| formula | space group | case | method | result |
|---|---|---|---|---|
| RuFeSc₁₀ | P1̄ | - | PBEsol | electronic DOS in a window of about ±0.4 eV centered on the Fermi energy 1.187 states/eV per atom |
| FePd8Cu2 | C2/m | -1% biaxial strain in the (001) plane | r²SCAN | electronic DOS in a window of about ±0.4 eV centered on the Fermi energy 0.805 states/eV per atom; spin polarisation near the Fermi level -28.00 %; highest spin magnetic moment among all atomic sites 3.621 μ_B; E(ε) − E(0) 2.402 meV/atom; average in-plane normal stress (+ tensile, − compressive) -2.642 GPa |
| Bi₃Ca₇O₂ | I4/mmm | (001)-plane biaxial strain: +2.4%, cell clamped out of plane | LDA | electronic DOS in a window of about ±0.4 eV centered on the Fermi energy 0.494 states/eV per atom |
| Ta₂VTiHfC₅ | Pm | - | HSE06 | electronic DOS in a window of about ±0.4 eV centered on the Fermi energy 0.242 states/eV per atom |
| IrLa₂O₅ | I4/m | - | optB88-vdW | electronic DOS in a window of about ±0.4 eV centered on the Fermi energy 0.606 states/eV per atom |
| W₅Si₃ (pentatungsten trisilicide) | I4/mcm | at 12 GPa | OFR2 | electronic DOS in a window of about ±0.4 eV centered on the Fermi energy 0.533 states/eV per atom |
| In₆AsSb₅ | Pmmm | - | HSE06 | electronic DOS in a window of about ±0.4 eV centered on the Fermi energy 0.407 states/eV per atom |
| CuSrTeO₆ | P3̄1c | +1.6% equibiaxial strain in (0001) | r²SCAN | electronic DOS in a window of about ±0.4 eV centered on the Fermi energy 0.493 states/eV per atom; E(ε) − E(0) 4.766 meV/atom; average in-plane normal stress (+ tensile, − compressive) 3.694 GPa |
| Ga₂Cu₄AgLiS₈ | Amm2 | +1% equibiaxial strain in (010) | r²SCAN | electronic DOS in a window of about ±0.4 eV centered on the Fermi energy 0.647 states/eV per atom; E(ε) − E(0) 1.065 meV/atom; average in-plane normal stress (+ tensile, − compressive) 0.864 GPa |
| Zr₃HfSiC₂ | Cmcm | - | PBEsol | electronic DOS in a window of about ±0.4 eV centered on the Fermi energy 0.466 states/eV per atom |
| Al₉NiMoTa | R3 | - | rMS-RPBEl | electronic DOS in a window of about ±0.4 eV centered on the Fermi energy 0.454 states/eV per atom |
| CrCoSb | Pnma | - | PBEsol | electronic DOS in a window of about ±0.4 eV centered on the Fermi energy 0.997 states/eV per atom; highest spin magnetic moment among all atomic sites 2.239 μ_B |
| InCuSbTe₄ | Imma | - | TASK | electronic DOS in a window of about ±0.4 eV centered on the Fermi energy 0.494 states/eV per atom |
| Os₂Ba₂O₇ | Fd3̄m | - | MS0 | electronic DOS in a window of about ±0.4 eV centered on the Fermi energy 0.711 states/eV per atom |
| Cu₂La₂Se₅ | P4₂/m | - | r²SCAN | electronic DOS in a window of about ±0.4 eV centered on the Fermi energy 0.314 states/eV per atom |
| NiTi | P-3 | +1% uniaxial strain along [0001], other dimensions held | PBEsol | electronic DOS in a window of about ±0.4 eV centered on the Fermi energy 1.188 states/eV per atom; E(ε) − E(0) 0.861 meV/atom; σ (uniaxial, tension positive) 2.022 GPa |